1. NH2 adsorbed on fluorinated monoclinic HfO2(001) with 7.6 bridging F per nm², undissociated, 0.95 molecules/nm²: r²SCAN+rVV10 (remark: one of several forms of this termination; the surface is metastable, as it has a lower form) shortest bond from adsorbate N to surface Hf 2.31 Å, shortest hydrogen bond (N-H···O, from the adsorbate's H to the acceptor) 2.13 Å, largest change in N-H bond length on adsorption -0.007 Å
2. SiF3N(CH3)2 adsorbed on Si-terminated HfSi(210) (axes b < c < a): rev-vdW-DF2 shortest bond from adsorbate N to surface Hf 2.51 Å, C-N bond length within the adsorbate 1.50 Å, N-Si bond length within the adsorbate 1.76 Å, longest Si-F bond length within the adsorbate 1.59 Å
3. HN(CH3)2 adsorbed on the Hf/N termination of HfN(100): rev-vdW-DF2 (remark: the program warned about an electronic state) shortest bond from adsorbate N to surface Hf 2.43 Å, C-N bond length within the adsorbate 1.48 Å